cubic Al3Lu (space group Pm-3m, cubic), Al_{Lu} center by RPBE + dilute-defect thermodynamics (remark: not checked against measurements) => E_f^eff (300 °C, stoichiometric) 1.37 eV, apparent activation energy of defect formation at 300 °C for a 0.2 at.% Al excess -0.01 eV, apparent activation energy of defect formation at 300 °C for a 0.2 at.% Lu excess 3.29 eV
gaseous CoS2, name: cobalt disulfide by ωB97X-D3(BJ) (remark: a ground state's spin is unsure) => vibrational zero-point energy 0.060 eV